At the r²SCAN+rVV10 level, Mg5TeSe2S2 (I-4m2) shows a K0 of 51 GPa. According to DFT-r2SCAN, HgPd₅ (Cm, monoclinic) has a K0 of 164 GPa. Experimentally, WO3 (P21/c) has a bulk modulus of 27 GPa. At the r²SCAN+U level, WO3 (Fd-3m) shows a K0 of 138 GPa. Experimentally, AlO2H (phase not stated) has a bulk modulus of 134 GPa. According to DFT-r2SCAN, AlO₂H (C2/m, monoclinic) has a K0 of 127 GPa.